Hf4NbN4 (I4/m) was studied in r²SCAN, where its elastic constant (C11) equals 476 GPa, its elastic constant (C12) equals 177 GPa, its elastic constant (C13) equals 121 GPa, its elastic constant (C33) equals 498 GPa, its elastic constant (C44) equals 132 GPa and its elastic constant (C66) equals 160 GPa.
Within r²SCAN, orthorhombic AlPt3Ni (No. 63) is found to have an elastic constant (C11) of 318 GPa, an elastic constant (C12) of 188 GPa, an elastic constant (C13) of 193 GPa, an elastic constant (C22) of 289 GPa, an elastic constant (C23) of 191 GPa and an elastic constant (C33) of 317 GPa.
monoclinic VZn2IO7 (No. 7) was studied in r²SCAN, where its elastic constant (C11) equals 148 GPa, its elastic constant (C12) equals 72.2 GPa, its elastic constant (C13) equals 53.2 GPa, its elastic constant (C22) equals 110 GPa, its elastic constant (C23) equals 50.7 GPa and its elastic constant (C33) equals 112 GPa.
Within r²SCAN, tetragonal InRh2Zr2 (No. 127) is found to have an elastic constant (C11) of 211 GPa, an elastic constant (C12) of 122 GPa, an elastic constant (C13) of 126 GPa, an elastic constant (C33) of 208 GPa, an elastic constant (C44) of 62.0 GPa and an elastic constant (C66) of 60.2 GPa.
Within r²SCAN, orthorhombic AlScB4 (No. 65) is found to have an elastic constant (C44) of 94.7 GPa, an elastic constant (C55) of 88.1 GPa and an elastic constant (C66) of 223 GPa.
skutterudite Os4ThAs12 was studied in r²SCAN, where its elastic constant (C11) equals 310 GPa, its elastic constant (C12) equals 67.9 GPa and its elastic constant (C44) equals 94.7 GPa.
Within r²SCAN, Fe3SnGe (R-3m) is found to have an elastic constant (C11) of 202 GPa, an elastic constant (C12) of 70.6 GPa, an elastic constant (C13) of 31.8 GPa, an elastic constant (C33) of 179 GPa, an elastic constant (C44) of 34.5 GPa and an elastic constant (C14) of -15.5 GPa.
Within r²SCAN, tetragonal Rh6WZr (No. 123) is found to have an elastic constant (C11) of 478 GPa, an elastic constant (C12) of 119 GPa, an elastic constant (C13) of 193 GPa, an elastic constant (C33) of 432 GPa, an elastic constant (C44) of 190 GPa and an elastic constant (C66) of 114 GPa.